formula	symmetry	case	theory	remark	result
ScZrTiNbC4	Imma	-	r2SCAN	-	computed bandgap energy 0.00 eV
Hf5Se7Te3	P3m1	Sn substituting for Hf (site 5 of 5), 1 in 15	PBEsol	-	mean density of states in a window of roughly ±0.4 eV centred on EF 0.245 states/eV per atom
Ca3Cu4Ga4	I-42m	-	r2SCAN	-	mean density of states in a window of roughly ±0.4 eV centred on EF 0.437 states/eV per atom
Sc4Pt2Zn	R-3m	Mg atom occupying a Sc lattice site (Mg_Sc) (11-fold site), 1 in 16	BEEF-vdW	-	substitution energy E_sub 0.07 eV
GeI2	P6_3mc	ultrathin sheet, 4 layers	HSEsol	-	electron effective mass m* 0.21 m₀
La2GeI2	R-3m	ultrathin sheet, 3 layers	rev-vdW-DF2	-	computed bandgap energy 0.37 eV
MnBiO4	I4_1/amd	(110) surface plane, 7.7 Å film	HISS	-	computed bandgap energy 0.00 eV
Fr2NbBr6	Fm-3m	(110) surface, 15.2 Å film	HISS	-	work function 4.71 eV
PdNiAuIn2	P3m1	-	r2SCAN	-	formation energy -0.31 eV/atom
SrCa2Zn2Si2	R-3m	neutral vacant Zn site (Va_Zn), 28-atom cell, from the pure elements	r2SCAN	-	formation energy E_f 1.56 eV
Sc4P3Te	P6_3/mmc	Se atom occupying a P lattice site (Se_P) (site 1 of 2), 1 in 18	r²SCAN+SOC	doubtful: it includes the strain energy of another functional's geometry	substitution energy E_sub -0.59 eV
Ba5Ga5Sn	P-6m2	neutral Ba interstitial, 33-atom cell, from the pure elements	HSE06	doubtful: it includes the strain energy of another functional's geometry	formation energy E_f 2.46 eV